With DFT (r2SCAN), we obtain for hexagonal HfV<sub>2</sub> in P6<sub>3</sub>/mmc (remark: the magnetic order is undecided) a largest atom-resolved magnetic moment of 1.57 μ_B, a magnetization of 0.00 T, a magnitude of the spin polarization at the Fermi level of 0.00 % and an energy gain of the FM state over the most stable alternative spin configuration of -10 meV per magnetic atom.
With DFT (r2SCAN), we obtain for tetragonal Co<sub>11</sub>Ga in P4/mmm a largest atom-resolved magnetic moment of 1.97 μ_B, a magnetization of 1.71 T, a magnitude of the spin polarization at the Fermi level of 60 % and an energy gain of the FM state over the most stable alternative spin configuration of 26 meV per magnetic atom.
With r2SCAN+rVV10, we obtain for triclinic Au<sub>7</sub>GeTcSb<sub>7</sub>F<sub>48</sub> in P1 (remark: the magnetic order is undecided) a largest atom-resolved magnetic moment of 3.58 μ_B, a magnetization of 0.06 T and an energy gain of the FM state over the most stable alternative spin configuration of 0.0 meV per magnetic atom.
With r2SCAN+U, we obtain for monoclinic Y<sub>11</sub>GaW<sub>12</sub>O<sub>48</sub> in Cm (remark: the magnetic order is undecided) a largest atom-resolved magnetic moment of 0.45 μ_B, a magnetization of 0.00 T and an energy gain of the FM state over the most stable alternative spin configuration of 0.0 meV per magnetic atom.
With DFT (r2SCAN), we obtain for In2V2O7 in Fd-3m (remark: the magnetic order is undecided) a largest atom-resolved magnetic moment of 0.80 μ_B, a magnetization of 0.20 T and an energy gain of the FM state over the most stable alternative spin configuration of 1 meV per magnetic atom.
Calculations on tetragonal Ti<sub>3</sub>Fe<sub>2</sub>Hg<sub>2</sub> in I4/mmm with DFT (r2SCAN) (remark: the magnetic order is undecided) yield a largest atom-resolved magnetic moment of 1.95 μ_B, a magnetization of 0.00 T and a magnitude of the spin polarization at the Fermi level of 0.00 %.
Calculations on hexagonal CsSc<sub>2</sub>PaS<sub>4</sub> in P-6m2 with DFT (r2SCAN) (remark: the magnetic order is undecided) yield a largest atom-resolved magnetic moment of 1.03 μ_B, a magnetization of 0.10 T, a magnitude of the spin polarization at the Fermi level of 36 % and an energy gain of the FM state over the most stable alternative spin configuration of 0.2 meV per magnetic atom.
Calculations on orthorhombic Co<sub>15</sub>Ni<sub>2</sub>Sn in Cmcm with DFT (r2SCAN) (remark: the magnetic order is undecided) yield a largest atom-resolved magnetic moment of 2.02 μ_B, a magnetization of 1.57 T, a magnitude of the spin polarization at the Fermi level of 57 % and an energy gain of the FM state over the most stable alternative spin configuration of 0.0 meV per magnetic atom.